{"compound": "GaAlCu2S4", "space_group": "I-4", "method": "PBE", "volume per atom [A^3/atom]": 19}